## Hg3SnTe2Cl6 [C2/m]
r2SCAN+rVV10 results
effective hole mass parallel to a: 1.2 m_0
effective mass of holes in the b direction: 2.1 m_0
effective mass of holes along c*: 13 m_0

## Y2IrP [Amm2]
r2SCAN results
DOS at EF: 0.34 per eV per atom